| formula | case | theory | remark | integral reaction energy at this coverage, averaged from zero coverage [eV] | interval-averaged reaction energy (coverage from 5.0/nm² to the current coverage) [eV] |
|---|---|---|---|---|---|
| tetragonal SrTiO<sub>3</sub>(001) with SrO termination, initially bare, after exchange of 7.4 O/nm², each for 2 Cl | reaction O(surface) + 2 HCl(g) → 2 Cl(surface) + H2O(g), 1.21 nm² supercell | HSE06//r²SCAN+rVV10 | not checked against measurements; a rebuilt layer, which a real surface needn't reach | -1.99 | -1.13 |